Calculated properties

a Ga vacancy near the HfO2/GaN(0001) interface (1.6 Å into the GaN from interface 2, the N face, (000-1), of GaN against HfO2, at a site bonded to 4 N) was studied in HSE06 (remark: one site in one model; a metastable level; includes a wider rearrangement of the stack; not converged with the cell's size; this method missed its lab check), where its defect level above the GaN VBM for a change of charge from -2 to -3 with atoms frozen in the initial-state geometry equals 2.43 eV, its lattice relaxation energy following the vertical -2 → -3 transition equals 0.90 eV, its defect level above the GaN VBM for a change of charge from -3 to -2 with atoms frozen in the initial-state geometry equals 1.00 eV, its lattice relaxation energy following the vertical -3 → -2 transition equals 0.54 eV and its 1D configuration coordinate offset ΔQ, charge states -2/-3 equals 2.9 amu^½ Å.
a Ga vacancy near the SiO2/GaN(1-100) interface (3.4 Å into the GaN from interface 2, at a site bonded to 4 N) was studied in HSE06 (remark: one site in one model; this method missed its lab check), where its defect level above the GaN VBM for a change of charge from -2 to -3 with atoms frozen in the initial-state geometry equals 3.41 eV, its lattice relaxation energy following the vertical -2 → -3 transition equals 0.86 eV, its defect level above the GaN VBM for a change of charge from -3 to -2 with atoms frozen in the initial-state geometry equals 1.90 eV, its lattice relaxation energy following the vertical -3 → -2 transition equals 0.65 eV and its 1D configuration coordinate offset ΔQ, charge states -2/-3 equals 2.2 amu^½ Å.
an Al vacancy near the heterointerface of Al0.5Ga0.5N grown pseudomorphically on GaN(0001) (3.5 Å into the Al0.5Ga0.5N from interface 2, the N face, (000-1), of GaN against Al0.5Ga0.5N, at a site bonded to 4 N) was studied in HSE06 (remark: one site in one model; a metastable level; the defect moves or rebonds away from this site; a broken-symmetry spin state; this method missed its lab check; includes rebonding), where its defect level above the GaN VBM for a change of charge from +2 to +1 with atoms frozen in the initial-state geometry equals 2.62 eV, its lattice relaxation energy following the vertical +2 → +1 transition equals 2.01 eV and its 1D configuration coordinate offset ΔQ, charge states +2/+1 equals 10.8 amu^½ Å.